First-principles data

We ran LMBJ on Na2InGaTe4 (Amm2) and found that its calculated smallest valence-to-conduction band gap at the same k-point is 1.325 eV.